Computed values

HSE06 + SOC run on junction between InP and Al0.6875In0.3125As, coherently strained to (110)-oriented InP finished: electron barrier from the first layer into the second = 0.401 eV, hole barrier from the first layer into the second = -0.152 eV, computed first layer's gap = 1.38 eV, computed second layer's gap = 1.63 eV
a dielectric-dependent hybrid + SOC run on LaScO3/KTaO3 on LaScO3(001) (remark: this method failed a lab check: barrier for electrons) finished: electron barrier from the first layer into the second = -2.46 eV